{"compound": "(110)-oriented PtIr3 surface", "space_group": "P4/mmm, no. 123", "system": "9.6 Å thick layer", "method": "HSE", "remark": "doubtful: it includes the strain energy of another functional's geometry", "surface energy [J/m2]": 2.98}
{"compound": "21R-SiC", "space_group": "R3m", "system": "S substituting for C (site 6 of 7), 14.3% S", "method": "r²SCAN", "lattice constant a [Å]": 3.089, "lattice constant c [Å]": 56.85, "mean distance from the doped site to its 4 nearest neighbours [Å]": 2.355, "change in volume per atom [%]": 8.232}
{"compound": "GaPtS", "space_group": "P2_1, no. 4", "method": "GGA-PBEsol", "elastic Debye temperature [K]": 333.8}
{"compound": "(110)-oriented Tl2S2Te surface", "space_group": "Cmc2_1, no. 36", "system": "5.9 Å thick layer", "method": "GGA-PBEsol", "ionization energy [eV]": 4.61}
{"compound": "WTe2", "space_group": "Pmn21", "system": "sheet, 1 layer", "method": "rev-vdW-DF2", "density of states within about 0.2 eV of the Fermi level [states/eV per atom]": 0.162}
{"compound": "BaPd2GeAs", "space_group": "I4/mmm", "method": "HSE", "remark": "doubtful", "density of states within about 0.2 eV of the Fermi level [states/eV per atom]": 0.293}
{"compound": "ZnNi6Ta", "space_group": "P4/mmm, no. 123", "system": "tantalum-site tungsten, site fraction 1/4", "method": "HISS", "density of states within about 0.4 eV of the Fermi level [states/eV per atom]": 0.379}
{"compound": "(001)-oriented GaTi surface", "space_group": "I4_1/amd, no. 141", "system": "14.4 Å thick layer", "method": "DFT-LDA", "work function [eV]": 3.93}
{"compound": "AlAu5Mg", "space_group": "P4/mmm, no. 123", "system": "neutral missing magnesium atom, calculated in a cell of 28 atoms", "method": "GGA-PBEsol", "density of states within about 0.4 eV of the Fermi level [states/eV per atom]": 0.318}
{"compound": "CsClF6", "space_group": "R-3, no. 148", "method": "HSE", "energy of formation [eV/atom]": -1.09}
{"compound": "AlGeTe3", "space_group": "P-31m, no. 162", "method": "vdW-DF-cx", "hole mass (harmonic mean over directions) [m_e]": 0.304}
{"compound": "InGa3TeSe3", "space_group": "P1", "method": "r2SCAN+D3(BJ)", "lattice constant a [Å]": 3.887, "lattice constant b [Å]": 6.744, "lattice constant c [Å]": 8.680}
{"compound": "Rb2Te5", "space_group": "C2/m, no. 12", "method": "rMS-RPBEl", "calculated band gap [eV]": 0.62}
{"compound": "Pt3TeS4Se", "system": "neutral missing sulfur atom (site 2 of 2) in a sheet, 36-atom supercell, referenced to the pure elements", "method": "r²SCAN", "defect formation energy [eV]": 1.96}
{"compound": "AlInCu2Te4", "space_group": "I-4, no. 82", "method": "GGA-PBEsol", "mean electron mass [m_e]": 0.06}
{"compound": "Sn2Al3CoSc3", "space_group": "P31m, no. 157", "system": "aluminum-site gallium, site fraction 1/9", "method": "r2SCAN+SOC", "density of states within about 0.4 eV of the Fermi level [states/eV per atom]": 0.419}
{"compound": "MoW3S6Se2", "space_group": "P-6m2, no. 187", "system": "neutral missing selenium atom, 36-atom supercell, referenced to the pure elements", "method": "OFR2", "remark": "doubtful: it includes the strain energy of another functional's geometry", "defect formation energy [eV]": 2.67}
{"compound": "(100)-oriented Au5Pd4 surface", "space_group": "I4/mmm, no. 139", "system": "4.3 Å thick layer", "method": "r²SCAN", "surface energy [J/m2]": 1.56}
{"compound": "(110)-oriented AgAuMg2 surface", "space_group": "Fm-3m, no. 225", "system": "13.9 Å thick layer", "method": "TM", "density of states within about 0.2 eV of the Fermi level [states/eV per atom]": 0.334}
{"compound": "BiScCa2O6", "space_group": "P2_1/c, no. 14", "method": "SevenNet-l3i5+D3(BJ) (machine-learned potential)", "volume [Å³/atom]": 13.0}
{"compound": "(10-10)-oriented Cs3ClBr2 surface", "space_group": "P-3m1, no. 164", "system": "4.3 Å thick layer", "method": "HISS", "calculated smallest direct gap [eV]": 4.809}
{"compound": "Hf4NbN5", "space_group": "I4/m", "method": "HSE", "density of states within about 0.4 eV of the Fermi level [states/eV per atom]": 0.208}
{"compound": "(010)-oriented Al2InB2As5 surface", "space_group": "Cm, no. 8", "system": "3.8 Å thick layer", "method": "r2SCAN+SOC", "remark": "doubtful: it includes the strain energy of another functional's geometry", "surface energy [J/m2]": 0.55}
{"compound": "Sc3GaAl2N6", "space_group": "P3m1", "system": "C substituting for N (site 6 of 6), 1 in 18", "method": "r2SCAN+rVV10", "calculated widest gap near the Fermi level [eV]": 1.651, "calculated gap between filled and empty levels [eV]": 1.406}